Computed values

## vertical InOCl/SiH heterostructure of monolayers
r²SCAN+rVV10 with HSE06 band edges results
remark: this method failed a lab check: barrier for holes
valence band offset of SiH with respect to InOCl: 3.17 eV

## cubic SrO(100) with a t-HfO$_2$(001) overlayer, lattice match 2
r²SCAN+rVV10 with HSE06 band edges results
valence band offset of HfO$_2$ with respect to SrO: -2.19 eV
conduction band offset of HfO$_2$ with respect to SrO: -0.655 eV